First-principles data

r2SCAN gives F on O's site next to Mg on Hf's site in HfO2 [Pca21] a metastable transition level above valence band (0/-1) of 0.12 eV, a metastable transition level above valence band (-1/-2) of 5.05 eV and a metastable transition level above valence band (-2/-3) of 4.85 eV.